Calculated properties

calcium tungsten titanium oxide (Ca₂WTiO₆) (C2/m); PBEsol+DMFT; largest persistent d-electron local moment in the paramagnet: 0.134 Bohr magnetons; largest instantaneous d-shell moment m_inst: 1.302 Bohr magnetons; quasiparticle mass enhancement factor m*/m_b: 1.075